In-Ga-O in the amorphous phase (In:Ga at. ratio 1:5), O atom (bonded to 1 In and 2 Ga; 3.22 Å from the defect) at interstitial H (charge -1; as a hydroxyl; nearest metals Ga at 2.5 Å, Ga at 2.5 Å, Ga at 2.6 Å, Ga at 2.6 Å and Ga at 2.9 Å) by r2SCAN (remark: such values missed their lab check; a learned potential made the glass; metals trap two of the electrons, and in HSE06 such forms are almost never as stable as charge +1; includes a lasting rearrangement of the glass) -> oxygen-17 quadrupolar coupling C_Q 4.75 MHz, EFG tensor asymmetry 0.28
amorphous mixed oxide of indium, gallium and zinc in the atomic proportions 1:4:1, O atom (bonded to 3 In and 1 Ga; 2.65 Å from the defect) at an O vacancy holding one H (charge -1; as H on metal; the missing O was bonded to 2 Ga; nearest metals Ga at 1.9 Å, Ga at 2.3 Å, Zn at 2.6 Å, Ga at 2.9 Å and Zn at 3.0 Å) by r2SCAN (remark: such values missed their lab check; a learned potential made the glass; metals trap two of the electrons, and in HSE06 such forms are almost never as stable as charge +1) -> oxygen-17 quadrupolar coupling C_Q 2.14 MHz, EFG tensor asymmetry 0.70
amorphous Ga₂O₃ (a-Ga₂O₃), O atom (bonded to 3 Ga; 3.88 Å from the defect) at an O vacancy (charge 0; the missing O was bonded to 3 Ga; nearest metals Ga at 1.4 Å, Ga at 1.6 Å, Ga at 2.3 Å, Ga at 3.1 Å and Ga at 3.6 Å) by HSE06 on r²SCAN geometries (remark: such values missed their lab check; a learned potential made the glass) -> oxygen-17 quadrupolar coupling C_Q 6.35 MHz
In-Ga-O in the amorphous phase (In:Ga at. ratio 2:1), O atom (bonded to 3 In and 1 Ga at 1.96 to 2.41 Å), quenched structure 7, no defects by r²SCAN with semicore states (remark: such values missed their lab check; a learned potential made the glass) -> oxygen-17 quadrupolar coupling C_Q 1.97 MHz